First-principles data

When HfFeNi [P-4m2] (2 + 2 superlattice) is calculated with PBE, the magnetization M is 0.5 μ_B/atom.
When a 2D slab of GST-124 (GeSb₂Te₄) (two layers, turned 180°, Te over a deeper Te) is calculated with rev-vdW-DF2, the length of lattice vector a is 4.245 Å, the average nearest-neighbor distance is 2.984 Å, the z_max − z_min of the atomic positions is 25.21 Å and the center-to-center interlayer distance is 14.10 Å.
We ran r2SCAN on InAl2As2Bi [P3m1] and found that its density is 5.313 g/cc, its average nearest-neighbor distance is 2.569 Å, its length of lattice vector a is 4.237 Å, its c is 10.61 Å and its average distance between Bi and its 4 nearest neighbours is 2.771 Å.
We ran HSEsol on a sheet of BiSbTe3 (two layers, turned 180°, Te over a deeper Te) (remark: doubtful) and found that its electron affinity χ is 4.4 eV.